Calculations on an O atom (neighbours Ga at 1.85 Å (which has 4 O), Ga at 1.88 Å (4 O), Zn at 1.97 Å (4 O)) in amorphous Ga-Zn oxide (Ga:Zn = 2:1) (defect-free, quenched sample 8, rearranged to a lower form, 1 eV broadening, energy scale calibrated to ZnO's measured peak) with r2SCAN with a full core hole (remark: not checked against measurements; a learned potential made the glass) yield a maximum cross-section σ_max of the 1st of 2 O K-edge absorption peaks of 1.36 Mb and an oxygen K-edge photoabsorption cross section at peak 2 of 2 of 0.40 Mb. Calculations on an O atom (of a hydroxyl; neighbours Ga at 1.93 Å (which has 4 O), Zn at 2.13 Å (4 O), Zn at 2.19 Å (4 O); H at 0.993 Å; 0.99 Å from the defect) at interstitial H (charge +1; as a hydroxyl; nearest metals Zn at 2.4 Å, Ga at 2.5 Å, Zn at 2.6 Å, Ga at 2.6 Å and Zn at 2.8 Å) in amorphous Ga-Zn oxide (Ga:Zn = 1:5) (1 eV broadening, energy scale calibrated to ZnO's measured peak) with r2SCAN with half a core hole (remark: not checked against measurements; a learned potential made the glass) yield an O K-edge XANES peak cross-section (only peak) of 1.66 Mb.